Calculated properties

* Mg2ZrCu (P4/mmm), interstitial N: r²SCAN binding energy of one added N atom 3.20 eV, volume that one added N atom takes up 2.1 Å³, change of the cell's net moment with one N atom added 2.02 μB
* Hf5O2N5 (C2/m), interstitial N: r²SCAN binding energy of one added N atom -1.37 eV, volume that one added N atom takes up 3.3 Å³, change of the cell's net moment with one N atom added 0.00 μB
* Fe3Ga2 (R-3m, rhombohedral), N interstitial: r²SCAN binding energy of one added N atom 0.09 eV, volume that one added N atom takes up 7.5 Å³, change of the cell's net moment with one N atom added -0.14 μB
* Sr3W2O9 (C2/c), interstitial N: r²SCAN binding energy of one added N atom -3.73 eV, volume that one added N atom takes up 18.0 Å³, change of the cell's net moment with one N atom added 1 μB
* AlTaO4 (aluminum orthotantalate) (C2/m, monoclinic), N interstitial: r²SCAN (remark: with one O atom pushed out of its site) binding energy of one added N atom -3.73 eV, volume that one added N atom takes up 4.0 Å³
* B20 cobalt monosilicide, N interstitial: r²SCAN binding energy of one added N atom -2.86 eV, volume that one added N atom takes up 10.5 Å³, change of the cell's net moment with one N atom added 0.00 μB
* Ta3GaC (Cmcm, orthorhombic), N interstitial: revTPSS binding energy of one added N atom 0.24 eV, volume that one added N atom takes up 7.7 Å³, change of the cell's net moment with one N atom added 0.00 μB
* Zr4AlC3 (P63/mmc, hexagonal), N interstitial: r²SCAN binding energy of one added N atom 1.85 eV, volume that one added N atom takes up 0.3 Å³, change of the cell's net moment with one N atom added 0.00 μB
* VMoC (P3m1, trigonal), N interstitial: r²SCAN binding energy of one added N atom 0.61 eV, volume that one added N atom takes up 3.2 Å³, change of the cell's net moment with one N atom added 0.00 μB
* CaNiVO(PO4)2 (Pnma, orthorhombic), N interstitial: r²SCAN+U binding energy of one added N atom -3.47 eV, volume that one added N atom takes up 11.0 Å³, change of the cell's net moment with one N atom added 1 μB
* Ba4Nb14O23 (Cmmm, orthorhombic), N interstitial: r²SCAN binding energy of one added N atom 1.18 eV, volume that one added N atom takes up 4.6 Å³, change of the cell's net moment with one N atom added 0.00 μB
* LaCuGa2 (Cmmm), interstitial N: r²SCAN binding energy of one added N atom 1.20 eV, volume that one added N atom takes up 1.1 Å³, change of the cell's net moment with one N atom added 0.00 μB
* ErNi4In (F-43m, cubic), N interstitial: r²SCAN (remark: 4f moments left out) binding energy of one added N atom -0.47 eV, volume that one added N atom takes up 14.4 Å³, change of the cell's net moment with one N atom added 0.00 μB
* Ta3W (Immm, orthorhombic), N interstitial: r²SCAN (remark: sensitive to the k-mesh) binding energy of one added N atom 2.42 eV
* TbRuGa3 (Pm-3m, cubic), N interstitial: r²SCAN (remark: sensitive to the k-mesh) binding energy of one added N atom 0.37 eV
* Pd5Ge2 (C2/c), interstitial N: r²SCAN (remark: with the framework broken) binding energy of one added N atom -2.42 eV